First-principles data

Ti5Si4 (space group P41212) / rev-vdW-DF2 / nearest-neighbour Si-Si distance: 2.434 angstrom / minimum Si-Ti distance: 2.461 angstrom / nearest-neighbour Ti-Ti distance: 2.830 angstrom